Simulation summary

TiPtPd2Si4 in Pm, neutral Si on the Pd site (11-fold site), 32-atom supercell / LDA / mean outward shift of the defect site's first shell of neighbours: -0.002 Å / largest shift of a host atom: 0.210 Å
Ti3Se4Te2 in P-3m1, neutral Ti vacancy (next to 6 Te), 36-atom cell / PBE+D3(BJ) / mean outward shift of the defect site's first shell of neighbours: -0.079 Å / largest shift of a host atom: 0.079 Å
cubic BaF2 in Fm-3m, neutral Ba vacancy defect, 24-atom supercell / PBE / mean outward shift of the defect site's first shell of neighbours: 0.307 Å / largest shift of a host atom: 0.307 Å
β-LiAlH4, neutral Al on the Li site, 60-atom supercell / PBEsol / mean outward shift of the defect site's first shell of neighbours: 0.030 Å / largest shift of a host atom: 0.178 Å
HfO2 in Pca21, neutral O vacancy (4-fold site), 24-atom cell / PBE / mean outward shift of the defect site's first shell of neighbours: -0.008 Å / largest shift of a host atom: 0.073 Å
SiO2 in Fddd, neutral Si vacancy defect, 36-atom supercell / PBEsol / mean outward shift of the defect site's first shell of neighbours: -0.083 Å / largest shift of a host atom: 0.604 Å
HfGeO4 in Cmmm, neutral Ge on the Hf site, 24-atom supercell / PBE / mean outward shift of the defect site's first shell of neighbours: -0.104 Å / largest shift of a host atom: 0.141 Å
KRbSn2O3 in R-3m, neutral Rb vacancy defect, 28-atom supercell / LDA / mean outward shift of the defect site's first shell of neighbours: 0.120 Å / largest shift of a host atom: 0.122 Å